DFT results

Ti6NbAl5 in Cmmm (+2.4% biaxial strain in the (010) plane) was studied in r²SCAN, where its volume equals 17 Å³ per atom.

Mg2ZnCoF8 in P-1, #2 was studied in PBEsol, where its largest spin moment on one atom equals 2.552 μB.